tetragonal silver indium selenide (110) covered by cubic indium arsenide (110); HSE06 (remark: not checked against measurements); VBM of the film relative to the substrate 0.49 eV; CBM of the film relative to the substrate -0.11 eV
zinc blende-type silicon carbide (110)–zinc(0001) interface; r²SCAN+rVV10 with HSE06 band edges; Schottky barrier to the conduction band 0.58 eV
hexagonal scandium oxysulfide (0001) covered by rhombohedral indium monoselenide (0001); r²SCAN+rVV10 with HSE06 band edges; VBM of the film relative to the substrate 0.22 eV; CBM of the film relative to the substrate -1.89 eV
P63/mmc Zr(0001) on R-3 NaBiO3(0001); r²SCAN+rVV10 (remark: this method failed a lab check: work of separation); work of separation 7.77 J/m^2